First-principles data

At the DFT-HSE06 level, Mg4TeS3 (Cm) shows a maximum zone-centre vibrational frequency of the computational cell of 343.5 cm⁻¹ and a mixing enthalpy with respect to P63mc MgTe and P63mc MgS of 49.27 meV atom⁻¹.

According to PET-OMat-S (machine-learned potential), TiMnIrSn (F-43m) has a maximum zone-centre vibrational frequency of the computational cell of 279.1 cm⁻¹.

According to DFT-PBEsol, CsIS2O (Cm) has a maximum zone-centre vibrational frequency of the computational cell of 727.0 cm⁻¹ and a mixing enthalpy with respect to R3m CsIO3 and R3m CsIS3 of 57.58 meV atom⁻¹.

At the DFT-r2SCAN level, Zr5SiN8 (No. 166) shows a maximum zone-centre vibrational frequency of the computational cell of 820.3 cm⁻¹.